{"compound": "As2Se3", "space_group": "C2/m, #12", "system": "nitrogen in an interstitial position (N(i))", "method": "r²SCAN+rVV10", "remark": "this charge state isn't settled", "Q_Bader(N), q = +3 [e]": -1.22, "Q_Bader(N), q = 0 [e]": -1.30, "Q_Bader(N), q = -1 [e]": -1.32}